| formula | space group | case | theory | remark | result |
|---|---|---|---|---|---|
| MnP2O6 | C2/c | - | r2SCAN+U and HSE06 | - | ωLO,max 1336 cm^-1 |
| Ca5VO6 | C2/m | 600 K | r2SCAN+U | - | 100 × F_cubic/F_harmonic at classical thermal displacements 21; percent 4-phonon contribution to τ⁻¹ of heat-carrying phonons 12 |
| olivine-type CaMgGeO4 | - | - | DFT (r2SCAN) | without LO-TO splitting | top zone-centre optical mode 779 cm^-1 |
| Co3(BO3)(PO4) | Cm | - | r2SCAN+U | - | net magnetic moment μ 0.00 Bohr magnetons per atom |